Simulation summary

NbTaTiC₃ in I4mm, neutral Ta-site vacancy, supercell of 30 atoms by GGA-PBE → N(E) within ~0.4 eV of E_F 0.270 states/eV per atom
SnGe2S6 in C2 by GGA-PBEsol → m_e* 0.35 m_e
LiPdGa2 in Fm-3m, (110) surface, 6.6 Å film by rev-vdW-DF2 (remark: doubtful: it includes the strain energy of another functional's geometry) → surface energy σ 0.9 J m-2
Cd6SnSb in P4/mmm, Pb substituting for Sn, 1 in 4 by revPBE (remark: doubtful) → N(E) within ~0.4 eV of E_F 0.301 states/eV per atom